{"compound": "YHBrI", "space_group": "R3m", "system": "sheet, 1 layer", "method": "r2SCAN+D3(BJ)", "remark": "doubtful", "VBM depth below vacuum [eV]": 6.6}
{"compound": "TlCdBr3", "space_group": "#62", "system": "(010) surface plane, slab thickness = 4.1 Å", "method": "DFT-PBEsol", "VBM depth below vacuum [eV]": 6.7}